Simulation summary

Crystal; Space group; Case; Theory; Theoretical largest energy gap near the Fermi level [eV]; Theoretical HOMO-LUMO gap [eV]
Ta3NbN4O4; Cm; neutral O vacancy (site 4 of 4), 36-atom cell; HSE06@PBE; 2.173; 0.941